{"formula": "HMnOCl", "sg": "Cmc21", "case": "Al substituting for Mn, 1 in 8", "xc": "r2SCAN", "ΔE_sub [eV]": 0.5}